Benchmark for Mn2AgO4 (Fd-3m)

Lattice constant a: expt.: 8.65 Å | calculated: PBE+U 8.8 Å